Calculations on Ca2Ru2Al (space group Cmce) with r2SCAN meta-GGA yield a density of 4.87 g/cm³, an energy above competing phases of 92 meV/atom, a cohesive energy of 4.26 eV/atom and a states at Fermi level of 0.59 per eV per atom.

Calculations on RaBaPt2P2 (space group P21) with r2SCAN meta-GGA yield a density of 9.31 g/cm³, an energy above competing phases of 14 meV/atom, a cohesive energy of 4.78 eV/atom and a states at Fermi level of 0.32 per eV per atom.

With r2SCAN meta-GGA, we obtain for LiYPd2 (space group Fm-3m) a density of 7.09 g/cm³, a cohesive energy of 4.14 eV/atom and a states at Fermi level of 0.38 per eV per atom.

Calculations on Tl2CuRhCl6 (space group R3) with r2SCAN meta-GGA yield a density of 5.29 g/cm³, an energy above competing phases of -3 meV/atom and a cohesive energy of 3.09 eV/atom.

With GGA-PBE, we obtain for ThTe (space group Pm-3m) a density of 10.44 g/cm³, an energy above competing phases of -102 meV/atom, a cohesive energy of 5.44 eV/atom and a states at Fermi level of 0.49 per eV per atom. In experiments on it, the density is 10.61 g/cm³ (CsCl type, X-ray density).

With vdW-DF3-opt2, we obtain for CsSb4O6Cl (space group P6/mmm) a density of 4.51 g/cm³ and an energy above competing phases of 77 meV/atom.

With r2SCAN meta-GGA, we obtain for Pt2InSn2 (space group P63/mmc) a density of 11.47 g/cm³, a cohesive energy of 4.61 eV/atom and a states at Fermi level of 0.34 per eV per atom.

With r2SCAN meta-GGA, we obtain for TbNiCd (space group Cmcm) a density of 9.07 g/cm³, an energy above competing phases of -14 meV/atom and a states at Fermi level of 0.63 per eV per atom.